First-principles data

compound  symmetry  system  experimental value  method  remark  E_vac − E_F [eV]
β-tin silicon  I4_1/amd  (1 1 0) face, film thickness 10.2 Å  Si (Fd-3m): work function = 4.7 eV (single crystal, (110) face, clean reconstructed surface)  PBE  -  4.9
HfNi2Sb  P6_3/mmc  (10-10) face, film thickness 3.7 Å  -  PBE  -  3.8
HfTiTe4  -  neutral Ti monovacancy in a sheet, supercell of 36 atoms  -  HSE06  doubtful: this k-mesh is coarse for a metal  5.3
In3TeSeS  P3m1  (11-20) face, film thickness 4.1 Å  -  PBEsol  -  4.7
Rh  -  (001) film, about 12 Å thick  -  PBE+SOC  -  5.1
Ag2CuSn  P21/m  (010) surface, 4.6 Å film  -  PBEsol  -  4.5
Ta2AsP  -  (010) slab, ~8 Å slab cut parallel to {100} of the tetragonal parent structure, with Sb occupying the outermost As sites  -  r2SCAN+SOC  -  4.7
anti-ThCr2Si2-type La2BiO2  -  (1 0 1) face, film thickness 3.9 Å  -  r²SCAN  -  3.1
Ti4CN  C2/m  (100) surface, 13.4 Å film  -  PBE  -  3.8
Hf2Pd  -  (100) film, about 8 Å thick, with Hg for the outermost Pd  -  PBE  -  2.7
NaIn  Fd-3m  (001) surface, 7.4 Å film  -  LDA  -  3.3
MnPS3  -  neutral P vacancy in a sheet, 30-atom cell  -  PBE  not the ground state  5.2
TiNbO4  -  (100) slab, ~10 Å slab cut parallel to {110} of the tetragonal parent structure, with S occupying the outermost O sites  -  RPBE  -  5.2
Hf3ZrSn4S8Se8  -  two-dimensional crystal  -  PBE  doubtful  6.0
CrAu4  I4/m  (1 1 0) face, film thickness 13.8 Å  -  RPBE  -  4.4
IrO2  P42/mnm  (110) surface, 9.5 Å film  -  PBE  -  5.8